Hf4Ni4TlInSb2 (space group No. 82) by PBEsol => mean atomic volume 18.4 Å³ per atom